| formula | symmetry | case | theory | remark | result |
|---|---|---|---|---|---|
| amorphous indium zinc oxide (In:Zn = 1:5 in atomic ratio) with interstitial hydrogen | - | sample-averaged | r²SCAN | a learned potential made the glass; not checked against measurements; the RPA puts such levels lower in energy; some of its traps are shallow in r2SCAN, and may ionise in a larger cell | EC − ε(+1/-1) with each charge state at its lowest-energy site -0.96 eV |
| Au single atom on pristine 1H-phase NbS2 monolayer, free-standing | - | - | r2SCAN+rVV10 on rev-vdW-DF2 geometries | not checked against measurements; noisy, as this method makes the sheet falsely magnetic | cross-layer diffusion barrier starting at the landing site 3.10 eV |
| NiSi2 | Fm-3m | C on Si's site | GGA-PBEsol | not checked against measurements | defect relaxation volume -7.9 Å3; biaxial strain coefficient of the formation energy, (001) plane, tensile strain positive 45 meV/%; dE_f/dε (uniaxial stress ∥ [100], tensile ε > 0) 13 meV/% |
| amorphous InGaZnO4 of low density (4.75 g/cm³) | - | O atom (bonded to 1 Ga and 2 Zn; 3.27 Å from the defect) at an O vacancy holding one H (charge -1; as H on metal; the missing O was bonded to 1 In and 3 Zn; nearest metals Zn at 1.7 Å, In at 2.0 Å, Zn at 2.3 Å, Zn at 3.1 Å and Zn at 3.2 Å) | r²SCAN | such values missed their lab check; a learned potential made the glass; it may ionize in a larger cell; metals trap two of the electrons, and in HSE06 such forms are almost never as stable as charge +1 | NQCC C_Q for ¹⁷O 4.67 MHz; asymmetry ηQ of the quadrupole coupling tensor 0.73 |
| the gas-phase dissociation SiFI3 → SiI3 + F | - | - | B2GP-PLYP-D3(BJ)//ωB97X-D3(BJ) | not checked against measurements | bond dissociation energy (BDE) at 0 K 6.05 eV |
| ruthenium | #194 | Ag substituting for Ru at the unstable stacking fault for 1/3[1-100] slip on (0001) | r²SCAN | - | net atomic charge of Ag from Bader analysis, site nearest the fault plane -0.12 e; nearest-neighbor distance of Ag on the site nearest the fault plane 2.68 Å; silver Bader net charge away from the fault (bulk-like site) -0.12 e; nearest-neighbor distance of Ag far from the fault 2.702 Å; defect relaxation volume away from the fault, in the bulk-like region 2.9 Å3 |
| e + GeCl3Br → Br + GeCl3+ + 2e (dissociative ionization, gas phase) | - | - | ωB97M-V//ωB97X-D3(BJ) | not checked against measurements | thermochemical threshold at 0 K 11.58 eV |
| cobalt | #225 | substitutional Cr (CrCo) | RPBE | this method missed its lab check | principal value of the isotropic elastic dipole tensor, P (positive = expansive) 0.8 eV |